Calculated properties

Q: What does r²SCAN+rVV10 give for Cu at the Ag position in SrAg₂GaSn (space group I4mm) (substitution level 1/10)?
A: The density of states within about 0.4 eV of the Fermi level is 0.410 states/eV per atom.